DFT results

At the r²SCAN+rVV10 level, a parallel bilayer of WSi2N4 with its upper layer shifted 1/6 of the cell's long diagonal from AbBcBbA AbBcBbA stacking (at +4% biaxial strain, sites lettered from the bottom, anions in capitals, AbBcBbA BcCaCcB is at 1/3) (remark: not checked against measurements) shows an energy vs. the AbBcBbA BcCaCcB stacking of 50.21 meV per unit cell, a vertical separation between the closest atomic planes of neighboring layers of 3.294 angstrom and an electrostatic potential difference (vacuum above minus vacuum below) of 36.9 mV.

At the r²SCAN+rVV10 level, a bilayer of WSiGeN4 (N-Ge-N-W-N-Si-N from the bottom) on WSi2N4 with its upper layer shifted 5/6 of the cell's long diagonal from AbBcBbA AbBcBbA stacking (sites lettered from the bottom, anions in capitals, strained to a common lattice, AbBcBbA BcCaCcB is at 1/3) (remark: not checked against measurements) shows an energy vs. the AbBcBbA BcCaCcB stacking of 43.64 meV per unit cell, a vertical separation between the closest atomic planes of neighboring layers of 3.198 angstrom and an electrostatic potential difference (vacuum above minus vacuum below) of 526.9 mV.

At the HSE06-D3(BJ) on r²SCAN+rVV10 geometries level, a parallel bilayer of MoSi2N4 in AbBcBbA AbBcBbA stacking (biaxial strain of +2%, stacking sequence read from the bottom up, capital letters denote anions) (remark: not checked against measurements; sensitive to the layer spacing, which this method didn't relax) shows an energy vs. the AbBcBbA BcCaCcB stacking of 96.74 meV per unit cell.